{"formula": "BaO (barium oxide)", "sg": "P6_3/mmc", "case": "(11-20) facet, BaO-terminated, with BaO beneath, from the bulk band edges", "xc": "r²SCAN+rVV10", "E_vac − E_VBM [eV]": 2.85, "experimental value": "BaO (Fm-3m): ionisation energy = 5 eV (photoemission threshold)"}
{"formula": "fluorite calcium fluoride", "case": "Y(Ca) defect", "xc": "HSE06", "remark": "the host may rearrange around Y_Ca(-1)", "metastable E(0/1-) - E_VBM [eV]": 8.73, "metastable E_CBM - E(0/1-) [eV]": 0.72}
{"formula": "HfGeO4 (hafnium germanate)", "sg": "I4_1/a", "case": "(101) facet, HfO-terminated, with O beneath", "xc": "r2SCAN", "surface relaxation Δz of the outer Hf atoms (relative to the slab center, outward positive) [Å]": -0.32, "surface relaxation Δz of the outer O atoms (relative to the slab center, outward positive) [Å]": 0.25}
{"formula": "V2GaC", "sg": "P63/mmc", "case": "dilute Si solute", "xc": "r2SCAN", "remark": "it replaces Ga; with a chemical potential of -0.66 eV for the replaced atom", "solution energy relative to the elemental solute [eV]": -0.60}